Simulation summary

Within HSE06 ΔSCF on r²SCAN+rVV10 geometries, a C atom (bonded to 3 H and Al) of intact adsorbed AlMeCl2 on non-crystalline SiO2 carrying 4.1 OH per nm² of surface (adsorbate coverage of 0.69 per nm²) (remark: not checked against measurements; one small patch, and a learned potential made the glass; the surface is metastable, as it has a lower form) is found to have a core-level C 1s binding-energy shift (relative to C bonded to 3 H and Al in gaseous AlMeCl2) of -1.33 eV.
Within PBEsol ΔSCF on r²SCAN+rVV10 geometries, a C atom (bonded to 3 H and C; one of 2 alike) of intact adsorbed 3-hexyne on Ru(0001)-(2×2) with 0.25 ML of O in hcp sites (adsorbate coverage of 0.99 per nm²) (remark: not checked against measurements) is found to have a core-level C 1s binding-energy shift (relative to C bonded to 3 H and C in gaseous hexyne, after adding the adsorbate-free surface's work function) of -0.99 eV.
Within PBEsol ΔSCF on r²SCAN+rVV10 geometries, a C atom (bonded to 3 H and N; one of 3 alike) of intact adsorbed Hf(NEtMe)4 on hydroxylated m-HfO2(-111) with terminal and bridging OH coverages of 2.3 and 2.3 nm⁻² (adsorbate coverage of 0.76 per nm²) (remark: not checked against measurements) is found to have a C 1s binding energy shift vs. C bound to 3 H and N in gaseous TEMAH of -0.49 eV.
A C atom (bonded to H and 2 C, and to Zn of the surface) of intact adsorbed MgCp2 on bare amorphous InGaZnO4 (coverage 0.86 per nm²) was studied in HSE06 ΔSCF on r²SCAN+rVV10 geometries (remark: not checked against measurements; one small patch, and a learned potential made the glass; partly dissociated, with a bond stretched by over 18%; at best metastable, as a reacted form is lower), where its C 1s core-level shift with respect to C bound to H, 2 C and Mg in gas-phase magnesocene equals -0.07 eV.
Within RPBE ΔSCF on r²SCAN+rVV10 geometries, a C atom (bonded to 3 H and Si; one of 3 alike) of intact adsorbed SiMe3Cl on bare Ir(111) (coverage 0.98 per nm²) (remark: not checked against measurements; at best metastable, as a reacted form is lower) is found to have a vacuum-referenced C 1s binding-energy shift (work function of the adsorbate-free surface added) vs. C bonded to 3 H and Si in gas-phase trimethylsilyl chloride of -0.80 eV.
A C atom (in CH3; bonded to 3 H, and to Si of the surface) of reacted InMe3 (split into C2H6In (on N) and CH3 (on Si)) on amorphous Si3N4 (NH2: 4.3 nm⁻², NH: 4.3 nm⁻²) (adsorbate coverage of 0.86 per nm²) was studied in HSE06 ΔSCF on r²SCAN+rVV10 geometries (remark: not checked against measurements; one small patch, and a learned potential made the glass; the surface is metastable, as it has a lower form; other products may be lower), where its C 1s BE shift relative to C coordinated to 3 H and one In in trimethylindium (TMI) vapor equals -1.07 eV.
A C atom (bonded to H and 2 C, and to Ru of the surface; one of 2 alike) of intact adsorbed thiophene on clean RuAl(110) slab (adsorbate coverage of 1.00 per nm²) was studied in r²SCAN ΔSCF on r²SCAN+rVV10 geometries (remark: not checked against measurements; at best metastable, as a reacted form is lower), where its core-level C 1s binding-energy shift (relative to C bonded to H and 2 C in gaseous thiophene, after adding the adsorbate-free surface's work function) equals -1.58 eV, its initial-state part of the C 1s shift (relative to C bonded to H and 2 C in gaseous thiophene, after adding the adsorbate-free surface's work function) equals 1.40 eV and its final-state (screening) part of the C 1s shift (relative to C bonded to H and 2 C in gaseous thiophene, after adding the adsorbate-free surface's work function) equals -2.98 eV.
A C atom (bonded to 3 H and Si; one of 2 alike) of intact adsorbed SiMe2(NMe2)2 on clean CoSi2(111) surface with Si–Co–Si trilayer termination (adsorbate coverage of 0.91 per nm²) was studied in r²SCAN ΔSCF on r²SCAN+rVV10 geometries (remark: not checked against measurements; the hole is probably overscreened in this small cell), where its vacuum-referenced C 1s binding-energy shift (work function of the adsorbate-free surface added) vs. gas-phase SiMe2(NMe2)2 (C bonded to 3 H and Si) equals 0.64 eV and its final-state (screening) part of the C 1s shift (relative to C bonded to 3 H and Si in gaseous SiMe2(NMe2)2, after adding the adsorbate-free surface's work function) equals -1.84 eV.
A C atom (bonded to 1 C at 1.30 Å and 2 Si at 1.83 Å; bonded to the added C; 6.1 Å into the 4H-SiC from the interface at the C face (000-1) of 4H-SiC) at interstitial C (charge +1; spin moment 1 μB; 5.3 Å into the 4H-SiC from the interface at the C face (000-1) of 4H-SiC) in a stack of 4H-SiC slab with SiO2-covered polar surfaces was studied in PBEsol ΔSCF on HSE06 geometries (remark: atoms' shifts narrowly missed their lab check; one small model of the interface; the mean of any spin-split line; includes a move of the unpaired electrons, which photoemission may not show), where its C 1s core-level shift (CLS) referenced to the average binding energy inside the 4H-SiC with the defect absent equals 0.80 eV.
A C atom (bonded to 3 C and Ru; one of 2 alike) of intact adsorbed Ru(EtCp)2 on Al2O3(0001) (α phase, clean surface) (adsorbate coverage of 0.73 per nm²) was studied in HSE06 ΔSCF on r²SCAN+rVV10 geometries (remark: not checked against measurements), where its core-level C 1s binding-energy shift (relative to C bonded to 3 C and Ru in gaseous Ru(EtCp)2) equals 0.38 eV.
A C atom (in CH3; bonded to 3 H, and to 3 Mo of the surface) of reacted AlMe2(OiPr) (split into C4H10AlO (on Mo) and CH3 (on Mo)) on adsorbate-free Mo(110) (adsorbate coverage of 0.89 per nm²) was studied in RPBE ΔSCF on r²SCAN+rVV10 geometries (remark: not checked against measurements; other products may be lower), where its C 1s binding energy shift relative to C bonded to 3 H and Al in gas-phase dimethylaluminum isopropoxide, after adding the work function of the adsorbate-free surface equals -0.76 eV.
A C atom (in C4F6, which has no bond to the surface; bonded to F and 2 C; one of 2 alike) of reacted octafluorocyclobutane (split into C4F6 (with no bond to the surface) and 2 × F (on Si)) on unpassivated silicon (100) in the p(2×2) tilted-dimer structure (adsorbate coverage of 0.85 per nm²) was studied in PBEsol ΔSCF on r²SCAN+rVV10 geometries (remark: not checked against measurements; other products may be lower; less sure, as electrons probably drifted into a level that the hole pulls down), where its core-level C 1s binding-energy shift (relative to C bonded to 2 F and 2 C in gaseous C4F8) equals -3.55 eV.
A C atom (bonded to H and 2 C, and to 3 Rh of the surface) of intact adsorbed MgCp2 on bare Rh(111) (coverage 1.01 per nm²) was studied in RPBE ΔSCF on r²SCAN+rVV10 geometries (remark: not checked against measurements; partly dissociated, with a bond stretched by over 18%; at best metastable, as a reacted form is lower), where its core-level C 1s binding-energy shift (relative to C bonded to H, 2 C and Mg in gaseous MgCp2, after adding the adsorbate-free surface's work function) equals -0.45 eV.